Computed values

r2SCAN meta-GGA gives LaRuIn (Pnma) a ħω_p of 2.87 eV, a √⟨v_F²⟩ of 3.87 ×10⁵ m/s, a ρ0λ product of 24.6 ×10⁻¹⁶ Ω m², a plasma frequency along the direction where it is lowest of 2.29 eV, a maximum plasma frequency of 3.13 eV and a best-axis ρλ of 19.4 ×10⁻¹⁶ Ω m².

r2SCAN meta-GGA gives Ca₂HfNbN₄ (P2/m) a ħω_p of 4.13 eV, a √⟨v_F²⟩ of 6.07 ×10⁵ m/s, a ρ0λ product of 18.1 ×10⁻¹⁶ Ω m², a plasma frequency along the direction where it is lowest of 3.68 eV, a maximum plasma frequency of 4.59 eV and a best-axis ρλ of 14.9 ×10⁻¹⁶ Ω m².

r²SCAN+rVV10 gives Ba₂GeTeSe₅ (Cmc2₁) a ħω_p of 2.79 eV, a √⟨v_F²⟩ of 8.77 ×10⁵ m/s, a ρ0λ product of 55.6 ×10⁻¹⁶ Ω m², a plasma frequency along the direction where it is lowest of 0.29 eV, a maximum plasma frequency of 4.81 eV and a best-axis ρλ of 18.7 ×10⁻¹⁶ Ω m².

r2SCAN meta-GGA gives Y₂CoRh (P4/mmm) a ħω_p of 3.33 eV, a √⟨v_F²⟩ of 4.77 ×10⁵ m/s, a ρ0λ product of 24.0 ×10⁻¹⁶ Ω m², a plasma frequency along the direction where it is lowest of 2.87 eV, a maximum plasma frequency of 4.10 eV and a best-axis ρλ of 18.1 ×10⁻¹⁶ Ω m².

r2SCAN meta-GGA predicts that Hf₂AuZn₆ (P-3m1) has a ħω_p of 4.37 eV, a √⟨v_F²⟩ of 4.77 ×10⁵ m/s, a ρ0λ product of 13.1 ×10⁻¹⁶ Ω m², a plasma frequency along the direction where it is lowest of 4.27 eV, a maximum plasma frequency of 4.55 eV and a best-axis ρλ of 12.1 ×10⁻¹⁶ Ω m².

r2SCAN meta-GGA gives Y₂Rh₃Ga (R-3m) a ħω_p of 3.92 eV, a √⟨v_F²⟩ of 4.84 ×10⁵ m/s, a ρ0λ product of 16.3 ×10⁻¹⁶ Ω m², a plasma frequency along the direction where it is lowest of 3.34 eV, a maximum plasma frequency of 4.89 eV and a best-axis ρλ of 11.7 ×10⁻¹⁶ Ω m².

r2SCAN meta-GGA gives Y₄AuZn₂Al (R-3m) a ħω_p of 3.66 eV, a √⟨v_F²⟩ of 4.47 ×10⁵ m/s, a ρ0λ product of 17.4 ×10⁻¹⁶ Ω m², a plasma frequency along the direction where it is lowest of 3.40 eV, a maximum plasma frequency of 3.79 eV and a best-axis ρλ of 16.1 ×10⁻¹⁶ Ω m².

r²SCAN+rVV10 predicts that La3RuBi (Pnma) has a ħω_p of 1.48 eV, a √⟨v_F²⟩ of 2.17 ×10⁵ m/s, a ρ0λ product of 52.4 ×10⁻¹⁶ Ω m², a plasma frequency along the direction where it is lowest of 0.91 eV, a maximum plasma frequency of 1.77 eV and a best-axis ρλ of 38.7 ×10⁻¹⁶ Ω m².

r2SCAN meta-GGA gives CaMg₄Cu₂ (P4₂/mnm) a ħω_p of 5.32 eV, a √⟨v_F²⟩ of 7.71 ×10⁵ m/s, a ρ0λ product of 14.1 ×10⁻¹⁶ Ω m², a plasma frequency along the direction where it is lowest of 4.87 eV, a maximum plasma frequency of 6.11 eV and a best-axis ρλ of 11.3 ×10⁻¹⁶ Ω m².

r2SCAN meta-GGA gives Nb₂RuSi₂ (C2/m) a ħω_p of 2.56 eV, a √⟨v_F²⟩ of 3.21 ×10⁵ m/s, a ρ0λ product of 25.6 ×10⁻¹⁶ Ω m², a plasma frequency along the direction where it is lowest of 2.47 eV, a maximum plasma frequency of 2.71 eV and a best-axis ρλ of 22.6 ×10⁻¹⁶ Ω m².

r2SCAN meta-GGA gives CaSc₂Cu₃ (P4/mmm) a ħω_p of 4.64 eV, a √⟨v_F²⟩ of 4.80 ×10⁵ m/s, a ρ0λ product of 11.8 ×10⁻¹⁶ Ω m², a plasma frequency along the direction where it is lowest of 2.81 eV, a maximum plasma frequency of 5.32 eV and a best-axis ρλ of 9.44 ×10⁻¹⁶ Ω m².

r2SCAN meta-GGA gives Ti₃MnAl₂ (Cmmm) a ħω_p of 2.00 eV, a √⟨v_F²⟩ of 2.28 ×10⁵ m/s, a ρ0λ product of 30.6 ×10⁻¹⁶ Ω m², a plasma frequency along the direction where it is lowest of 1.71 eV, a maximum plasma frequency of 2.24 eV and a best-axis ρλ of 24.3 ×10⁻¹⁶ Ω m².

r2SCAN meta-GGA gives La₃Y₂In₃ (Immm) a ħω_p of 2.55 eV, a √⟨v_F²⟩ of 2.54 ×10⁵ m/s, a ρ0λ product of 21.6 ×10⁻¹⁶ Ω m², a plasma frequency along the direction where it is lowest of 1.58 eV, a maximum plasma frequency of 2.98 eV and a best-axis ρλ of 16.6 ×10⁻¹⁶ Ω m².

r2SCAN meta-GGA predicts that La₆Ir₂O (P2₁/c) has a ħω_p of 1.63 eV, a √⟨v_F²⟩ of 2.06 ×10⁵ m/s, a ρ0λ product of 41.0 ×10⁻¹⁶ Ω m², a plasma frequency along the direction where it is lowest of 1.49 eV, a maximum plasma frequency of 1.76 eV and a best-axis ρλ of 37.0 ×10⁻¹⁶ Ω m².

r2SCAN meta-GGA gives MnNi₅Pt₂ (Pbam) a ħω_p of 5.02 eV, a √⟨v_F²⟩ of 3.86 ×10⁵ m/s, a ρ0λ product of 11.0 ×10⁻¹⁶ Ω m², a plasma frequency along the direction where it is lowest of 4.63 eV, a maximum plasma frequency of 5.33 eV and a best-axis ρλ of 9.46 ×10⁻¹⁶ Ω m².

r2SCAN meta-GGA predicts that CuAlAsO (P4/nmm) has a ħω_p of 5.10 eV, a √⟨v_F²⟩ of 8.47 ×10⁵ m/s, a ρ0λ product of 17.0 ×10⁻¹⁶ Ω m², a plasma frequency along the direction where it is lowest of 1.06 eV, a maximum plasma frequency of 6.21 eV and a best-axis ρλ of 11.6 ×10⁻¹⁶ Ω m².

r2SCAN meta-GGA predicts that Co₂MnSi (P4/mmm) has a ħω_p of 3.90 eV, a √⟨v_F²⟩ of 4.54 ×10⁵ m/s, a ρ0λ product of 15.9 ×10⁻¹⁶ Ω m², a plasma frequency along the direction where it is lowest of 3.86 eV, a maximum plasma frequency of 3.91 eV and a best-axis ρλ of 15.8 ×10⁻¹⁶ Ω m².

r2SCAN meta-GGA gives Rh₂SiSb (Pmc2₁) a ħω_p of 3.70 eV, a √⟨v_F²⟩ of 7.57 ×10⁵ m/s, a ρ0λ product of 28.5 ×10⁻¹⁶ Ω m², a plasma frequency along the direction where it is lowest of 2.70 eV, a maximum plasma frequency of 5.14 eV and a best-axis ρλ of 14.9 ×10⁻¹⁶ Ω m².

r2SCAN meta-GGA predicts that Sc2Nb4Si3C3 (C2/c) has a ħω_p of 3.29 eV, a √⟨v_F²⟩ of 4.08 ×10⁵ m/s, a ρ0λ product of 20.1 ×10⁻¹⁶ Ω m², a plasma frequency along the direction where it is lowest of 2.54 eV, a maximum plasma frequency of 3.64 eV and a best-axis ρλ of 17.4 ×10⁻¹⁶ Ω m².

r²SCAN+rVV10 gives Pu₂SbTe (P4/mmm) a ħω_p of 1.76 eV, a √⟨v_F²⟩ of 1.52 ×10⁵ m/s, a ρ0λ product of 29.5 ×10⁻¹⁶ Ω m², a plasma frequency along the direction where it is lowest of 1.41 eV, a maximum plasma frequency of 1.92 eV and a best-axis ρλ of 25.3 ×10⁻¹⁶ Ω m².

r2SCAN meta-GGA predicts that Ti₂Mn₂Ir₂ZnAl (P-4m2) has a ħω_p of 1.68 eV, a √⟨v_F²⟩ of 1.55 ×10⁵ m/s, a ρ0λ product of 30.7 ×10⁻¹⁶ Ω m², a plasma frequency along the direction where it is lowest of 1.17 eV, a maximum plasma frequency of 1.88 eV and a best-axis ρλ of 26.0 ×10⁻¹⁶ Ω m².

r²SCAN+rVV10 gives La2CoNi (R3m) a ħω_p of 2.23 eV, a √⟨v_F²⟩ of 2.30 ×10⁵ m/s, a ρ0λ product of 24.7 ×10⁻¹⁶ Ω m², a plasma frequency along the direction where it is lowest of 1.84 eV, a maximum plasma frequency of 2.40 eV and a best-axis ρλ of 21.7 ×10⁻¹⁶ Ω m².

r2SCAN meta-GGA predicts that Sc₂MgIr (P4/mmm) has a ħω_p of 3.83 eV, a √⟨v_F²⟩ of 4.16 ×10⁵ m/s, a ρ0λ product of 14.7 ×10⁻¹⁶ Ω m², a plasma frequency along the direction where it is lowest of 2.76 eV, a maximum plasma frequency of 4.27 eV and a best-axis ρλ of 12.5 ×10⁻¹⁶ Ω m².

r2SCAN meta-GGA predicts that Ca4MgAg5 (P4/mmm) has a ħω_p of 5.80 eV, a √⟨v_F²⟩ of 6.96 ×10⁵ m/s, a ρ0λ product of 11.7 ×10⁻¹⁶ Ω m², a plasma frequency along the direction where it is lowest of 5.67 eV, a maximum plasma frequency of 6.05 eV and a best-axis ρλ of 11.0 ×10⁻¹⁶ Ω m².

r2SCAN meta-GGA gives La₄Ni₂Ru (I-42d) a ħω_p of 1.43 eV, a √⟨v_F²⟩ of 2.92 ×10⁵ m/s, a ρ0λ product of 82.4 ×10⁻¹⁶ Ω m², a plasma frequency along the direction where it is lowest of 1.36 eV, a maximum plasma frequency of 1.56 eV and a best-axis ρλ of 69.8 ×10⁻¹⁶ Ω m².

r2SCAN meta-GGA predicts that V₂Ni₉Ge (P4/mmm) has a ħω_p of 1.99 eV, a √⟨v_F²⟩ of 1.44 ×10⁵ m/s, a ρ0λ product of 19.5 ×10⁻¹⁶ Ω m², a plasma frequency along the direction where it is lowest of 1.65 eV, a maximum plasma frequency of 2.14 eV and a best-axis ρλ of 17.2 ×10⁻¹⁶ Ω m².

r2SCAN meta-GGA gives La2Pt9Ga16 (Immm) a ħω_p of 4.24 eV, a √⟨v_F²⟩ of 6.21 ×10⁵ m/s, a ρ0λ product of 18.3 ×10⁻¹⁶ Ω m², a plasma frequency along the direction where it is lowest of 2.35 eV, a maximum plasma frequency of 6.11 eV and a best-axis ρλ of 9.60 ×10⁻¹⁶ Ω m².

r2SCAN meta-GGA predicts that LaNiAl4 (Pmma) has a ħω_p of 3.15 eV, a √⟨v_F²⟩ of 3.36 ×10⁵ m/s, a ρ0λ product of 18.3 ×10⁻¹⁶ Ω m², a plasma frequency along the direction where it is lowest of 2.84 eV, a maximum plasma frequency of 3.39 eV and a best-axis ρλ of 16.7 ×10⁻¹⁶ Ω m².

r2SCAN meta-GGA predicts that La₂IrAgC (P4/mmm) has a ħω_p of 3.98 eV, a √⟨v_F²⟩ of 6.20 ×10⁵ m/s, a ρ0λ product of 19.8 ×10⁻¹⁶ Ω m², a plasma frequency along the direction where it is lowest of 3.74 eV, a maximum plasma frequency of 4.44 eV and a best-axis ρλ of 17.5 ×10⁻¹⁶ Ω m².

r2SCAN meta-GGA predicts that Ca6Rh2Pd (Immm) has a ħω_p of 2.44 eV, a √⟨v_F²⟩ of 3.55 ×10⁵ m/s, a ρ0λ product of 31.5 ×10⁻¹⁶ Ω m², a plasma frequency along the direction where it is lowest of 2.37 eV, a maximum plasma frequency of 2.47 eV and a best-axis ρλ of 30.5 ×10⁻¹⁶ Ω m².

r2SCAN meta-GGA gives MnAl₄ (Cm) a ħω_p of 1.57 eV, a √⟨v_F²⟩ of 2.36 ×10⁵ m/s, a ρ0λ product of 50.6 ×10⁻¹⁶ Ω m², a plasma frequency along the direction where it is lowest of 1.40 eV, a maximum plasma frequency of 1.85 eV and a best-axis ρλ of 37.2 ×10⁻¹⁶ Ω m².

r2SCAN meta-GGA predicts that SrRu₂Al₁₀ (Cmcm) has a ħω_p of 2.43 eV, a √⟨v_F²⟩ of 3.31 ×10⁵ m/s, a ρ0λ product of 30.2 ×10⁻¹⁶ Ω m², a plasma frequency along the direction where it is lowest of 2.28 eV, a maximum plasma frequency of 2.51 eV and a best-axis ρλ of 27.6 ×10⁻¹⁶ Ω m².